Calculated properties

- O-vacancy defect near the interface between HfO2 and GaN(0001), HfO2/GaN interface #2 (N-polar, (000-1)), 1.5 Å on the amorphous HfO2 side, bonded to 3 Hf: HSE06 (remark: one site in one model) total spin magnetization in charge state +1 1 μ_B, R_min(Hf-Hf) across the vacancy (charge +1) 3.08 Å, largest Hirshfeld-projected spin on any one atom, an Hf atom, charge state +1 0.26 μ_B
- N atom transfer from adsorbed CH3N to the Al-terminated Ni2Al3(10-11) surface, leaving CH3*: rev-vdW-DF2 (remark: not checked against measurements) surface reaction energy ΔE, each adsorbate in its own cell -1.14 eV
- hexagonal indium(III) nitride, substitutional Ta impurity at the In site (Ta_In), charge state +2, free-carrier scattering neglected, defect concentration 1 × 10²⁰ cm⁻³, directionally averaged: HSE06 (partly with r2SCAN force constants) + T-matrix and Boltzmann transport (remark: the same calculation in r2SCAN missed its lab check on dopants that give free carriers; from a small supercell, whose images affect the defect strongly) κ_L (300 K, defect mass perturbation only) 90.9 W/mK
- short-circuited Co(0001)/Pca2_1-ZrO2(111)/Co(0001) heterostructure, 6 cation planes thick, hcp Co strained to fit the film, abrupt single-domain model, polarization counted from cubic fluorite, at the interface that the polarization points toward: r2SCAN+rVV10 (remark: not checked against measurements; an electrode reconstructed) areal number density of film O to electrode Co contacts 10.9 per nm², minimum distance between O in the film and Co in the electrode 2.02 Å, average O–Co contact length (O in the film, Co in the electrode) 2.07 Å, areal number density of film Zr to electrode Co contacts 35.0 per nm², minimum distance between Zr in the film and Co in the electrode 2.79 Å, average Zr–Co contact length (Zr in the film, Co in the electrode) 3.17 Å
- monoclinic gallium(III) oxide, O self-interstitial adjacent to H at an interstitial site (O_i–H_i), total spin moment of 1 μB in the +2 charge state and 0 μB in the +1 charge state: r²SCAN (remark: the pair isn't bound at some charges; such barriers missed their lab check, and real ones can be far lower) classical electron trapping barrier from configuration-coordinate potential energy curves, defect charge +2 before capture 0.37 eV
- first transition state in the aqueous oxidation of the Si-Si bond of SiF-Si at a corner of a ten-atom cage cut from silicon and capped with H, as on a (111) face (a cluster model of silicon) by H2O2 with HF, 3 further explicit waters, etchant at 1 mol/L, its parts already together, multistep oxidation; at this point: Si-O forms and H transfer: B3LYP-D4/C-PCM r(Si–Si_leaving) 2.355 Å, absolute value of the imaginary frequency 189 cm-1, forming Si–O bond distance 2.069 Å, angle between the forming bond and the leaving-group bond 88 °
- cubic tantalum metal (space group Im-3m), N interstitial migration: RPBE on rescaled r2SCAN geometries (remark: the same calculation in r2SCAN missed its lab check on diffusivities) classical energy barrier to three-dimensional migration (no ZPE) 1.36 eV, migration energy E_m for three-dimensional diffusion including r2SCAN ZPE 1.33 eV
- short-circuited Mo(110)/Pca2_1-Hf0.5Zr0.5O2(001)/Mo(110) heterostructure, thickness 8 cation layers, ordered alloy, in-plane biaxial strain +1%, bcc-Mo strained to the film's lattice, single domain, abrupt interfaces, cubic fluorite as the polarization reference: PBEsol on r2SCAN+rVV10 geometries (remark: not checked against measurements) normal component of the electric field within the film (negative if directed against the polarisation) -1.0 MV/cm
- Mg3CdTe4 (space group P-43m), Sn on Cd's site, an ordered alloy: r2SCAN+rVV10 unpaired electron count at charge +2 0.0, unpaired electron count at charge +1 1, unpaired electron count at charge 0 0.0, m_loc(Sn), q = +1, PAW-sphere projection 0.14 μ_B
- amorphous SiO2 with 4.1 OH groups/nm², Ti atom (in Br2Ti; bonded to 2 Br, and to 2 O of the surface) of the adsorbed product of the step O-H* + O-TiBr3* → (O)2TiBr2* + HBr (earlier: TiBr4 binds at O-H and loses Br as HBr), adsorbate coverage of 0.69 per nm²: r2SCAN on r2SCAN+rVV10 geometries (remark: one small patch, and a learned potential made the glass; the surface is metastable, as it has a lower form; the product may have lower forms) ground-state Bader charge of Ti 2.09 e, Q_Bader of Ti (final state, incl. core-hole charge) 1.83 e, adsorbate Bader electron gain in the core-hole state (overstates charge transfer) 0.53
- amorphous In-Ga oxide (In:Ga = 3:1), O atom (neighbours Ga at 1.86 Å (which has 4 O), In at 2.05 Å (4 O), In at 2.37 Å (6 O); 2.42 Å from the defect) at an O vacancy (charge 0; the missing O was bonded to 2 In and 1 Ga; nearest metals In at 1.6 Å, Ga at 1.6 Å, In at 2.3 Å, In at 3.2 Å and Ga at 3.5 Å), 1 eV broadening, energy scale calibrated to ZnO's measured peak: LAK with a full core hole on r2SCAN geometries (remark: such values missed their lab check; a learned potential made the glass) oxygen K-edge photoabsorption onset (defined by σ reaching 0.25 Mb) 530.84 eV, intensity-weighted mean energy of the O K-edge absorption (528–548 eV) 538.43 eV, 1st peak energy in O K-XANES (of 4 peaks) 531.7 eV, energy of the 2nd of 4 peaks in the O K-edge XANES 534.0 eV, energy of the 3rd of 4 peaks in the O K-edge XAS spectrum 537.3 eV, energy of the 4th of 4 peaks in the oxygen K-edge X-ray absorption spectrum 540.4 eV
- cubic AlMo3 (space group Pm-3n), substitutional Si impurity at the Al site (Si_Al), chemical potentials bounded by the elemental phases or spontaneous vacancy formation, competing compounds not considered: RPBE on r2SCAN geometries (remark: not checked against measurements) solution energy of Si under Mo-rich conditions, relative to bulk Si -1.23 eV, solution energy of Si under Al-rich conditions, relative to bulk Si -0.30 eV
- Si vacancy with added H near the interface of HfO2/SiO2 on Si0.75Ge0.25(001) strained to Si, 3.1 Å beneath interface 1 in Si0.75Ge0.25, upper (001) Si0.75Ge0.25–SiO2 interface: r²SCAN (remark: one site in one model; the defect moves or rebonds away from this site; not checked against measurements) E_b (positive = bound) vs. H_i at 6.6 Å depth in Si0.75Ge0.25, E_F = (E_V + E_C)/2 of Si0.75Ge0.25 2.23 eV, dissociation energy to interstitial H 6.6 Å inside the Si0.75Ge0.25, Fermi level at the bottom of the Si0.75Ge0.25 conduction band 1.68 eV
- α-quartz germania (space group P3121), substitutional Si impurity at the Ge site adjacent to a substitutional Al impurity at the Ge site (Si_Ge–Al_Ge), charge -1, C1 symmetry, local vibrational mode: the 8th highest of 11, in a phonon gap: r²SCAN mode kinetic energy fraction on O at 1.64 Å from the defect Si atom (higher value of 2 such neighbors) 0.22, fraction of the mode's kinetic energy on an O atom 1.64 Å from the defect's Si (smaller fraction of 2 such atoms) 0.18, fractional contribution of the defect's silicon atom to the kinetic energy of the mode 0.15, fractional contribution to the kinetic energy of the mode from one oxygen atom located 1.59 Å from the defect silicon 0.11, fractional contribution of the defect's aluminum atom to the kinetic energy of the mode 0.06, mode kinetic energy fraction on O at 1.75 Å from the defect Al atom (higher value of 2 such neighbors) 0.06
- Si vacancy with added 3 H near the interface of Si4O5N2 on Si(001), d_int = 1.0 Å (in Si, from interface #1): HSE06 (remark: one site in one model) total spin magnetization in charge state -1 0.00 μ_B
- freestanding (110)-oriented film of rocksalt ZnO (Fm-3m, 10 cation layers thick), 2×2 surface unit cell, area 51 Å², H2O adsorbed on both sides, 3 on each: one-shot HSE06 on r2SCAN+rVV10 orbitals and geometries (remark: the same calculation in r2SCAN+rVV10 missed its lab check) specific surface energy (mean of both faces, relative to the crystal and free H2O at 0 K) -0.01 J/m2, E_ads per H2O on the clean slab (negative if exothermic) -1.754 eV
- hexagonal La2O3 (space group P-3m1), N on O's site next to Sr on La's site, charge +3, at a 4-fold site of O, C1 but nearly Cs symmetry, local vibrational mode: the 2nd highest of 3, an asymmetric O-N-O stretch: RPBE at r2SCAN's lattice (remark: its lab check passed, but had no case like this) harmonic vibrational frequency 856 cm-1
- cubic gallium(III) arsenide, W at an interstitial site (W_i), total spin moment of 1 μB in the +1 charge state and 0 μB in the 0 charge state: r2SCAN + one-dimensional multiphonon theory with HSE06 coupling (remark: from an extrapolated curve; other routes probably dominate; such values missed their lab check badly, and real capture can be far faster) direct multiphonon hole capture cross-section at 300 K, charge state 0 5.7e-23 cm²
- reaction HCOOH* → HCOO* + H* on Ru(10-15) precovered with 0.6 p-cymene per nm², 1.69 nm² cell, cymene: p-cymene: harmonic transition-state theory on optB88-vdW//rev-vdW-DF2 (remark: the same calculation in rev-vdW-DF2 missed its lab check on clean surfaces' barriers; the search may have missed a lower arrangement of the layer) log10 of the site-normalized backward rate constant in s⁻¹ at unit coverages, 300 °C -3.9
- one Ga atom on free-standing monolayer 1H-MoTe2 with one Mo vacancy, where it lands, in a periodic sheet of 62 atoms: r2SCAN+rVV10 energy of the highest occupied state referenced to the atom-side vacuum level -4.61 eV, lowest unoccupied level relative to vacuum on the atom side -4.32 eV
- amorphous In-Zn oxide (In:Zn = 1:5), O atom (bonded to 1 In and 3 Zn; to 2 In and 2 Zn without the defect; 3.94 Å from the defect) at interstitial H (charge -1; as H on metal; nearest metals Zn at 1.7 Å, In at 1.9 Å, In at 2.8 Å, Zn at 2.8 Å and Zn at 2.9 Å): r²SCAN (remark: not checked against measurements; a learned potential made the glass; usually not the lowest form at this charge; without the cell's charged background, about 0.2 eV higher per unit of positive charge; with the core hole its sign may differ) O 1s XPS binding energy shift (initial-state approximation) referenced to the mean of all O sites in the defect-free film -0.76 eV, initial-state O 1s core-level binding energy shift relative to the same atom in the defect-free structure -0.35 eV
- In-Ga-Zn oxide (amorphous, 10:1:1 metal atomic ratio), Zn atom (bonded to 4 O at 1.86 to 2.18 Å), undefected host, quenched structure no. 7: r²SCAN (remark: such values missed their lab check; a learned potential made the glass) nuclear quadrupole coupling constant C_Q of ⁶⁷Zn 49.3 MHz, electric field gradient asymmetry parameter 0.79
- θ-Al2O3 (space group C2/m), Hf on Al's site next to Si on Al's site, charge -1, spin 1/2, on the Al site with 4 O at a mean 1.77 Å and the Al site with 6 O at a mean 1.93 Å, about Cs symmetry, nucleus: O with 3 Al at 1.78 to 1.82 Å, 3.31 Å from the atom with the most spin: HSE06 ¹⁷O HFC principal value A_ii (lowest in magnitude) -94.6 MHz, ¹⁷O A-tensor eigenvalue of intermediate magnitude -95.5 MHz, largest-magnitude principal value of the ¹⁷O hyperfine tensor -127 MHz, A_iso^core(¹⁷O) 6.63 MHz
- C diffusion along the coincidence interface of Ru(0001) with Ta-terminated WC-type TaN(0001), domain-matched at 16:13 surface unit cells, 13.9° twist, TaN carrying strains of 2.2% and 2.2%: PBEsol (remark: the same calculation in r2SCAN missed its lab check; an idealized interface) carbon interstitial migration energy in the [2-1-10] direction 2.81 eV, carbon interstitial migration energy in the [01-10] direction 2.81 eV
- H2 adsorbed on Co/Si-terminated CoSi(100) precovered with 13.7 Si per nm², 1.17 nm² cell: rev-vdW-DF2 r(H–H) within the adsorbate 0.75 Å
- an α-In2Se3-type monolayer of AlInSSe2 (Se-Al-S-In-Se from the bottom), the polar form is the one with its fourfold metal below, in a form with the polarity reversed, on its own relaxed lattice: r2SCAN+rVV10 (remark: not checked against measurements) energy relative to the polar phase 336.40 meV per 5-atom cell
- near-interface C_O with added F in a-SiO2/a-InGaZnO4 (model 2), at a depth of 1.9 Å in amorphous InGaZnO4 from interface 1: HSE06 (remark: one site in one model) total spin magnetization in charge state +3 0.00 μ_B
- m-hafnia, substitutional Si impurity at the Hf site adjacent to a substitutional Si impurity at the Hf site (Si_Hf–Si_Hf), charge +1, spin 1/2, about C1 symmetry, nucleus: O with 3 Hf at 2.06 to 2.18 Å, 2.56 Å from the atom with the most spin: HSE06 ¹⁷O HFC principal value A_ii (lowest in magnitude) -2.69 MHz, ¹⁷O A-tensor eigenvalue of intermediate magnitude -2.77 MHz, largest-magnitude principal value of the ¹⁷O hyperfine tensor -9.78 MHz, A_iso^core(¹⁷O) 1.70 MHz
- reaction PtO(Cp)* → PtO* + (Cp)* on Pt(111): optB88-vdW//rev-vdW-DF2 (remark: the same calculation in rev-vdW-DF2 missed its lab check; an adsorbate's ring lies on the surface, and has nearly left its metal) activation energy (E_a) relative to the adsorbed reactant state 0.69 eV
- 4H-silicon carbide (space group P63mc), H at an interstitial site adjacent to a C vacancy (H_i–V_C), C_h site, net magnetic moment 1 μB at q = +2 and 0 μB at q = +1, not the lowest-energy form but a metastable one at q = +1: HISS (remark: one charge is never the lowest (negative U); this method missed its lab check) (2+/1+) level relative to the valence band maximum 1.16 eV, (2+/1+) level's depth below the conduction band minimum 2.52 eV
- interstitial O near the interface of amorphous HfO2 on amorphous InGa3Zn2O8, 3.4 Å into the amorphous HfO2 from interface 2, bonded to 2 Hf + 1 O at charge +2, bonded to 3 Hf at charge -2: HSE06 (remark: one site in one model; a metastable level; the defect moves or rebonds away from this site; its depth differs with its charge; this method missed its lab check) vertical trap level E_T − E_V(a-InGa3Zn2O8) for charge -1 → -2 2.96 eV, energy gained by relaxing the defect in charge state -2 from the geometry of charge state -1 1.72 eV, configuration coordinate displacement ΔQ for the -1/-2 transition 4.8 amu^½ Å
- amorphous In2O3, reaction In-O + HBr → In-Br + H-O of one molecule with one In-O bond, at one 2.24 Å bond picked for a low transition state, with the attacked In bonded to 5 O, and the leaving O to 4 In at angles of 97°, 101° and 135° to the bond: PBE0-D3(BJ) on r2SCAN+rVV10 geometries (remark: a learned potential made the glass; the molecule falls apart with no barrier) calculated cell bandgap at the Γ point after the reaction 2.46 eV